Simulation summary

Pb2SSe(110) in P4/mmm, No. 123, film thickness 12.0 Å; LDA; IP: 4.66 eV
LiBiO3(11-20) in R-3c, No. 167, film thickness 5.5 Å; LDA; IP: 7.12 eV
NaSbSSe(11-20) in R3m, No. 160, film thickness 6.1 Å; GGA-PBE; IP: 4.73 eV
InAs, slab cut parallel to the (110) plane, roughly 11 angstroms thick; SCAN; IP: 5.04 eV
NbP(110) in I4_1md, No. 109, film thickness 8.2 Å; LAK; IP: 3.94 eV
Ga3PAsSb in P3m1, (11-20) surface, 8.1 Å film; GGA-PBEsol; IP: 4.88 eV
Sb2S3 in C2/m, No. 12, isolated sheet, 2L; revPBE+D3(BJ); IP: 5.98 eV
CsKF2(110) in P4/mmm, No. 123, film thickness 11.7 Å; RPBE; IP: 5.10 eV